According to PET-OMAD-S (machine-learned potential), neutral V$_\text{S}$ (site 3 of 4) in Nb$_{3}$SnS$_{8}$ (Imm2, no. 44) (relative to the pure elements, supercell of 24 atoms) (remark: doubtful: it includes the strain energy of another functional's geometry) has a formation energy of 2.59 eV.
According to SCC-DFTB (tight binding), a neutral Si interstitial in diamond cubic Si (Fd-3m) (32-atom cell, from the pure elements) has a formation energy of 6.74 eV.
At the SevenNet-l3i5 (machine-learned potential) level, a neutral O vacancy (site 3 of 8) in ZrTi3O8 (Pm) (24-atom cell, from the pure elements) shows a formation energy of 5.85 eV.
According to DFT-PBE, a neutral O interstitial in MgZnO2 (R3m) (28-atom cell, from the pure elements) has a formation energy of 1.45 eV.
At the optB88-vdW level, neutral V$_\text{Al}$ (next to 8 Al and 4 Cu) in CuAl$_{4}$ (Immm, no. 71) (Al-rich case, periodic cell with 35 atoms) (remark: doubtful: it includes the strain energy of another functional's geometry) shows a formation energy of 0.05 eV.
At the DFT-PBE level, neutral V$_\text{Ru}$ in hcp Ru (relative to the pure elements, supercell of 36 atoms) shows a formation energy of 2.76 eV.
At the PBE+D4 level, a neutral Ga vacancy (site 2 of 3) in Ga3AlAs4 (P3m1) (32-atom cell, from the pure elements) (remark: doubtful: it includes the strain energy of another functional's geometry) shows a formation energy of 3.38 eV.
At the PBE+D3(BJ) level, neutral V$_\text{Al}$ (site 1 of 4) in Al$_{2}$SeS (R3m, no. 160) (relative to the pure elements, supercell of 32 atoms) shows a formation energy of 2.52 eV.
According to DFT-r2SCAN, a neutral Zn interstitial in MgZnSe2 (R3m) (28-atom cell, from the pure elements) (remark: doubtful: it includes the strain energy of another functional's geometry) has a formation energy of 2.95 eV.
At the MACE-MPA-0 (machine-learned potential) level, neutral Al$_\text{Sb}$ (site 1 of 5) in AlSb (P1, no. 1) (Sb-rich case, periodic cell with 30 atoms) shows a formation energy of 0.31 eV.
According to rSCAN, neutral N$_\text{Br}$ in ZnN$_{4}$H$_{8}$Br$_{2}$ (C2/m, no. 12) (relative to the pure elements, supercell of 30 atoms) (remark: doubtful: it includes the strain energy of another functional's geometry) has a formation energy of 5.86 eV.
At the rSCAN level, neutral V$_\text{La}$ in LaNi$_{2}$P$_{2}$ (I4/mmm, no. 139) (relative to the pure elements, supercell of 25 atoms) (remark: doubtful: it includes the strain energy of another functional's geometry) shows a formation energy of 4.63 eV.
According to DFT (LDA), neutral V$_\text{N}$ (next to 3 Sn and 1 Zn) in ZnSnN$_{2}$ (R3m, no. 160) (relative to the pure elements, supercell of 28 atoms) (remark: doubtful: it includes the strain energy of another functional's geometry) has a formation energy of 2.19 eV.
According to WC, neutral V$_\text{Zn}$ (6-fold site) in Ni$_{3}$Zn$_{2}$O$_{8}$ (P6$_{3}$mc, no. 186) (relative to the pure elements, supercell of 26 atoms) (remark: doubtful: it includes the strain energy of another functional's geometry) has a formation energy of 5.49 eV.
At the MACE-MPA-0 (machine-learned potential) level, neutral V$_\text{O}$ (site 4 of 4) in CaGa$_{4}$O$_{7}$ (C2/c, no. 15) (relative to the pure elements, supercell of 24 atoms) shows a formation energy of 4.75 eV.
At the DFT-r2SCAN level, neutral interstitial O in BaSrHf₂O₆ (Cmmm) (30-atom supercell, referenced to the pure elements) shows a formation energy of 2.82 eV.
According to DFT-PBE, a neutral C interstitial in CoNi2S4 (I41/amd) (28-atom cell, from the pure elements) (remark: doubtful: it includes the strain energy of another functional's geometry) has a formation energy of 3.33 eV.
At the DFT-r2SCAN level, neutral V$_\text{O}$ (next to 1 Al and 1 Nb) in Pb$_{4}$Al$_{2}$TaNbO$_{12}$ (I4/mmm, no. 139) (relative to the pure elements, supercell of 40 atoms) (remark: doubtful: it includes the strain energy of another functional's geometry) shows a formation energy of 5.61 eV.
According to DFT (LDA), a neutral Ru-on-Al antisite in Ru3Cu3Al2 (R-3m) (32-atom cell, from the pure elements) has a formation energy of 1.56 eV.
According to DFT-PBEsol, neutral H$_\text{i}$ in Li$_{2}$ClBr (P4/mmm, no. 123) (relative to the pure elements, supercell of 32 atoms) (remark: doubtful: it includes the strain energy of another functional's geometry) has a formation energy of 2.49 eV.
At the PET-OMat-S+D3(BJ) (machine-learned potential) level, neutral V$_\text{Te}$ (site 1 of 2) in Ga$_{4}$Te$_{2}$SeS (P3m1, no. 156) (relative to the pure elements, supercell of 32 atoms) shows a formation energy of 2.02 eV.
According to DFT-PBEsol, neutral V$_\text{Mo}$ in a sheet of MoTe$_{2}$ (Te-rich case, periodic cell with 36 atoms) has a formation energy of 3.22 eV.
At the DFT-r2SCAN level, a neutral S interstitial in Zn4SSeTe2 (P-42m) (32-atom cell, from the pure elements) shows a formation energy of 0.97 eV.
At the PBE+D3(BJ) level, neutral V$_\text{W}$ (site 1 of 3) in W$_{3}$MoSSe$_{7}$ (P3m1, no. 156) (relative to the pure elements, supercell of 36 atoms) shows a formation energy of 4.87 eV.